{"compound": "parallel bilayer of InSe in AbbA AbbA stacking", "system": "sites lettered from the bottom, anions in capitals", "method": "rev-vdW-DF2", "remark": "not checked against measurements; sensitive to the choice of valence shells", "total energy minus that of the AbbA BccB stacking sequence [meV per unit cell]": 89.45, "interlayer distance between facing atomic planes [Å]": 3.776}
{"compound": "bilayer of GaSe-type In2SSe (S-In-In-Se from the bottom) on InSe in AbbA CaaC stacking", "system": "sites lettered from the bottom, anions in capitals, strained to a common lattice", "method": "rev-vdW-DF2", "remark": "not checked against measurements; sensitive to the choice of valence shells", "total energy minus that of the AbbA BccB stacking sequence [meV per unit cell]": 1.86, "interlayer distance between facing atomic planes [Å]": 2.969}